Computed values

CdSiN2 (Pna21), (010) slab
functional: r2SCAN+rVV10
surface energy γ: 2.16 J m-2

TlBaBi2Nb3O12 (R32), (0001) slab
functional: DFT-r2SCAN
surface energy γ: 0.10 J m-2

CoAlSi (Pnma), (101) slab, treated as non-magnetic
functional: DFT-r2SCAN
surface energy γ: 0.98 J m-2

aluminium vanadate (P3121), (01-11) slab
functional: DFT-r2SCAN
surface energy γ: 0.98 J m-2

AsSBr (P21/c), (20-1) surface
functional: r2SCAN+rVV10
surface energy γ: 0.19 J m-2

HfZn (Cmcm), (041) slab
functional: DFT-PBEsol
surface energy γ: 1.91 J m-2

Hf5Pt2In4 (Pnma), (001) slab
functional: DFT-r2SCAN
surface energy γ: 1.57 J m-2

Zn12As7Te2 (C2/m), (112) slab
functional: DFT-r2SCAN
surface energy γ: 0.41 J m-2